Computed values

| Compound | Space group | Method | Result |
|---|---|---|---|
| Rb3SbO4 | I-42m | r2SCAN+rVV10 | electron mass (in the ab plane) 0.49 m_e; electron mass (along c) 0.47 m_e |
| CaBiO(PO4) | P-1 | r²SCAN | electron mass (at 26° from [1−10]) 0.97 m_e; electron mass (along [110]) 2.1 m_e; electron mass (at 20° from [011]) 3.5 m_e |
| ABW-type LiZnPO4·H2O | - | r²SCAN | electron mass (along c) 0.52 m_e; electron mass (along a) 0.53 m_e; electron mass (along b) 0.57 m_e |
| HfPN3 | C2/c | r²SCAN | electron mass (at 24° from [101]) 0.56 m_e; electron mass (at 11° from [10−1]) 1.0 m_e; electron mass (along b) 2.0 m_e |
| Cu3NbSe2S2 | Cmm2 | r²SCAN | electron mass (along a) 1.0 m_e; electron mass (along b) 1.3 m_e; electron mass (along c) 1.3 m_e |
| HgCd2Te3 | Cc | r2SCAN+rVV10 | electron mass (at 11° from [101]) 0.062 m_e; electron mass (across that direction) 0.063 m_e |
| RbInPo2 | I4/mcm | r2SCAN+rVV10 | electron mass (in the ab plane) 0.28 m_e; electron mass (along c) 0.24 m_e |
| CsCoBr3 (cesium cobalt bromide) | C2/m | r2SCAN+U+rVV10 | electron mass (along c) 14 m_e; electron mass (along b) 29 m_e |
| Cs2CdBr4 (cesium cadmium bromide) | Pnma | r2SCAN+rVV10 | electron mass (along b) 0.41 m_e; electron mass (along a) 0.43 m_e; electron mass (along c) 0.48 m_e |
| NaCuMgS2 (sodium copper magnesium sulfide) | P2/c | r²SCAN | electron mass (along b) 0.59 m_e; electron mass (at 3° from the normal to the bc plane) 0.60 m_e; electron mass (at 3° from c) 0.64 m_e |
| Np3O8F2 | P-1 | r2SCAN+rVV10 | electron mass (at 5° from [1−10]) 4.4 m_e; electron mass (at 6° from [110]) 15 m_e |
| Rb2PoI6 | I4/m | r2SCAN+rVV10 | electron mass (in the ab plane) 0.60 m_e; electron mass (along c) 0.48 m_e |
| BaTiPoO6 | P-31c | r²SCAN | electron mass (in the ab plane) 0.53 m_e; electron mass (along c) 8.6 m_e |
| RbNaGe2As2 | P3m1 | r2SCAN+rVV10 | electron mass (in the ab plane) 0.23 m_e; electron mass (along c) 0.48 m_e |
| Ce2Hf2O5S2 | I4/mmm | r²SCAN | electron mass (in the ab plane) 0.59 m_e |
| CdRhIO6 | P-31c | r²SCAN | electron mass (in the ab plane) 0.64 m_e; electron mass (along c) 0.44 m_e |
| RhSbS | Pca21 | r²SCAN | electron mass (along c) 0.91 m_e; electron mass (along a) 0.96 m_e; electron mass (along b) 1.1 m_e |
| AgRhF6 (silver rhodium fluoride) | P-1 | r²SCAN | electron mass (at 19° from [101]) 1.3 m_e; electron mass (at 25° from a) 2.5 m_e; electron mass (at 11° from the normal to the ac plane) 7.8 m_e |
| Ge(IO3)4 | P-1 | r2SCAN+rVV10 | electron mass (at 7° from the normal to the ab plane) 0.79 m_e; electron mass (at 8° from [110]) 1.3 m_e; electron mass (at 10° from [1−10]) 2.2 m_e |
| C5H8O7P2S2 | C2/c | r2SCAN+rVV10 | electron mass (at 3° from c) 4.8 m_e; electron mass (along b) 21 m_e; electron mass (at 3° from the normal to the bc plane) 47 m_e |
| C13H12AlCl3N2 | P-1 | r2SCAN+rVV10 | electron mass (at 11° from the normal to the ac plane) 2.5 m_e; electron mass (at 19° from a) 7.2 m_e; electron mass (at 10° from [101]) 22 m_e |
| RbNiAsCl6 | P312 | r2SCAN+U+rVV10 | electron mass (in the ab plane) 23 m_e; electron mass (along c) 24 m_e |
| C10H14Cl2N4OZn | P-1 | r2SCAN+rVV10 | electron mass (at 11° from c) 6.0 m_e; electron mass (at 23° from a) 21 m_e; electron mass (at 18° from the normal to the ac plane) 41 m_e |
| flinkite (Mn3(AsO4)(OH)4) | - | r2SCAN+U | electron mass (along c) 9.6 m_e |
| Cs3Er(AsO4)2 | P-3m1 | r²SCAN | electron mass (in the ab plane) 0.41 m_e; electron mass (along c) 0.50 m_e |
| C14H11N5 | P-1 | r2SCAN+rVV10 | electron mass (at 23° from b) 4.2 m_e; electron mass (at 24° from [10−1]) 13 m_e; electron mass (at 17° from [101]) 19 m_e |
| Zn3Al2SeS5 | R3 | r²SCAN | electron mass (in the ab plane) 0.24 m_e; electron mass (along c) 0.25 m_e |
| Ca2GeBr6 | P-31m | r2SCAN+rVV10 | electron mass (in the ab plane) 1.3 m_e; electron mass (along c) 2.1 m_e |
| Ag3SeF | P21/c | r²SCAN | electron mass (at 12° from c) 0.091 m_e; electron mass (along b) 0.22 m_e; electron mass (at 12° from the normal to the bc plane) 0.40 m_e |
| Hf2FePdSb2 (hafnium iron palladium antimonide) | I-42d | r²SCAN | electron mass (in the ab plane) 0.99 m_e; electron mass (along c) 1.4 m_e |
| Li2PbUSe4 (lithium lead uranium selenide) | P2/m | r²SCAN | electron mass (along b) 2.7 m_e; electron mass (along a) 3.6 m_e |
| LiAgZnF4 (lithium silver zinc fluoride) | Imma | r²SCAN | electron mass (along b) 0.55 m_e; electron mass (along c) 0.56 m_e; electron mass (along a) 0.67 m_e |